First-principles data

Q: What does r2SCAN+rVV10 give for Y4SnTe2S (Imma, no. 74)?
A: The nearest neighbours (Y–S) is 2.86 Å, the nearest neighbours (Y–Sn) is 2.96 Å and the nearest neighbours (Y–Te) is 3.07 Å.

Task: estimate the DFT-r2SCAN result for LaZrTa3O11 (C2, no. 5).
Answer: nearest neighbours (Ta–O) 1.93 Å, nearest neighbours (Zr–O) 2.06 Å and nearest neighbours (La–O) 2.43 Å

Task: estimate the DFT-r2SCAN result for Cr2FeGaN (P4/mmm, no. 123).
Answer: nearest neighbours (Fe–N) 1.90 Å, nearest neighbours (Cr–N) 1.99 Å and nearest neighbours (Cr–Ga) 2.75 Å

Q: What does r2SCAN+U give for Tl2CdUBr8 (P2/m, no. 10)?
A: The nearest neighbours (Cd–Br) is 2.56 Å, the nearest neighbours (U–Br) is 2.77 Å and the nearest neighbours (Tl–Br) is 3.25 Å.

Task: estimate the r2SCAN+rVV10 result for BaSrCuAl (R3m, no. 160).
Answer: nearest neighbours (Cu–Al) 2.55 Å, nearest neighbours (Sr–Cu) 3.30 Å and nearest neighbours (Ba–Al) 3.44 Å

Q: What does r2SCAN+U+rVV10 give for NiZrBr6 (P-31m, no. 162)?
A: The nearest neighbours (Ni–Br) is 2.57 Å and the nearest neighbours (Zr–Br) is 2.63 Å.

Task: estimate the DFT-r2SCAN result for Cm2S3 (Pnma, no. 62).
Answer: nearest neighbours (Cm–S) 2.80 Å

Task: estimate the DFT-r2SCAN result for Ti2Co2Zn (P4/mbm, no. 127).
Answer: nearest neighbours (Ti–Co) 2.42 Å and nearest neighbours (Co–Zn) 2.64 Å

Q: What does DFT-r2SCAN give for La8O8Te3Se (P4/mmm, no. 123)?
A: The nearest neighbours (La–O) is 2.38 Å, the nearest neighbours (La–Se) is 3.50 Å and the nearest neighbours (La–Te) is 3.58 Å.

Q: What does r2SCAN+rVV10 give for AgBiAuSe3 (P21/m, no. 11)?
A: The nearest neighbours (Au–Se) is 2.50 Å, the nearest neighbours (Ag–Se) is 2.62 Å and the nearest neighbours (Bi–Se) is 2.76 Å.

Task: estimate the DFT-r2SCAN result for CaCrNb2N4 (Cmcm, no. 63).
Answer: nearest neighbours (Cr–N) 1.87 Å, nearest neighbours (Nb–N) 2.03 Å and nearest neighbours (Ca–N) 2.41 Å

Q: What does DFT-r2SCAN give for Zr2Co3Ge (R-3m)?
A: The nearest neighbours (Co–Ge) is 2.42 Å and the nearest neighbours (Zr–Co) is 2.84 Å.

Task: estimate the DFT-r2SCAN result for MgFeCoP2 (I-4m2, no. 119).
Answer: nearest neighbours (Co–P) 2.18 Å, nearest neighbours (Fe–P) 2.18 Å and nearest neighbours (Mg–P) 2.86 Å

Task: estimate the DFT-r2SCAN result for Ba5Ca4 (I4/mmm, no. 139).
Answer: nearest neighbours (Ca–Ca) 4.00 Å and nearest neighbours (Ba–Ba) 4.18 Å

Q: What does DFT-r2SCAN give for Sc2TaAg (P4/mmm)?
A: The nearest neighbours (Sc–Ag) is 2.99 Å and the nearest neighbours (Sc–Ta) is 3.05 Å.

Task: estimate the DFT-r2SCAN result for La2Pd9In (Cmmm).
Answer: nearest neighbours (Pd–In) 2.67 Å, nearest neighbours (Pd–Pd) 2.67 Å and nearest neighbours (La–Pd) 3.07 Å

Q: What does DFT-r2SCAN give for CrPt12Ga3 (P4/mmm, no. 123)?
A: The nearest neighbours (Pt–Ga) is 2.74 Å, the nearest neighbours (Cr–Pt) is 2.75 Å and the nearest neighbours (Pt–Pt) is 2.75 Å.

Task: estimate the r2SCAN+rVV10 result for CsAgCmSe3 (Cmcm, no. 63).
Answer: nearest neighbours (Ag–Se) 2.58 Å, nearest neighbours (Cm–Se) 2.89 Å and nearest neighbours (Cs–Se) 3.60 Å

Task: estimate the r2SCAN+rVV10 result for RbAg2YCl6 (R3, no. 146).
Answer: nearest neighbours (Y–Cl) 2.64 Å, nearest neighbours (Ag–Cl) 2.70 Å and nearest neighbours (Rb–Cl) 3.15 Å

Task: estimate the r2SCAN+rVV10 result for C13H13N3O4 (Pc).
Answer: nearest neighbours (H–N) 1.02 Å, nearest neighbours (C–H) 1.08 Å, nearest neighbours (O–N) 1.23 Å, nearest neighbours (C–O) 1.25 Å, nearest neighbours (C–N) 1.33 Å and nearest neighbours (C–C) 1.37 Å

Task: estimate the r2SCAN+rVV10 result for Sr2PdSb (P21/m, no. 11).
Answer: nearest neighbours (Pd–Sb) 2.78 Å and nearest neighbours (Sr–Pd) 3.20 Å

Task: estimate the DFT-r2SCAN result for LaNb2Co9 (R-3m, no. 166).
Answer: nearest neighbours (Co–Co) 2.37 Å, nearest neighbours (Nb–Co) 2.76 Å and nearest neighbours (La–Co) 2.82 Å

Task: estimate the DFT-r2SCAN result for Sr3Np2PuN6 (C2/m, no. 12).
Answer: nearest neighbours (Np–N) 2.33 Å, nearest neighbours (Pu–N) 2.41 Å and nearest neighbours (Sr–N) 2.69 Å

Task: estimate the DFT-r2SCAN result for LaHfRh2 (P4/mmm, no. 123).
Answer: nearest neighbours (Hf–Rh) 2.76 Å and nearest neighbours (La–Rh) 3.19 Å

Q: What does DFT-r2SCAN give for potassium octafluorotantalate (P63mc, no. 186)?
A: The nearest neighbours (Ta–F) is 1.95 Å and the nearest neighbours (K–F) is 2.63 Å.

Task: estimate the DFT-r2SCAN result for RbTlF4 (Pbcm, no. 57).
Answer: nearest neighbours (Tl–F) 2.06 Å and nearest neighbours (Rb–F) 2.81 Å

Q: What does DFT-r2SCAN give for V4Ga3Al2 (C2/m, no. 12)?
A: The nearest neighbours (V–V) is 2.62 Å, the nearest neighbours (V–Al) is 2.63 Å and the nearest neighbours (V–Ga) is 2.68 Å.

Task: estimate the r2SCAN+rVV10 result for K2SrI2Br2 (C2/m, no. 12).
Answer: nearest neighbours (Sr–Br) 3.05 Å, nearest neighbours (Sr–I) 3.21 Å and nearest neighbours (K–Br) 3.36 Å

Q: What does DFT-r2SCAN give for Ti4Mn3Ir (Pmmm, no. 47)?
A: The nearest neighbours (Ti–Mn) is 2.53 Å and the nearest neighbours (Ti–Ir) is 2.63 Å.

Q: What does DFT-r2SCAN give for Mg10Zn3In3 (P-62m, no. 189)?
A: The nearest neighbours (Mg–Mg) is 2.78 Å, the nearest neighbours (Mg–In) is 2.88 Å and the nearest neighbours (Mg–Zn) is 2.89 Å.

Q: What does DFT-r2SCAN give for RbNbF5 (C2/c)?
A: The nearest neighbours (Nb–F) is 1.94 Å and the nearest neighbours (Rb–F) is 2.85 Å.

Q: What does DFT-r2SCAN give for RhSn2 (I4/mcm)?
A: The nearest neighbours (Rh–Sn) is 2.80 Å.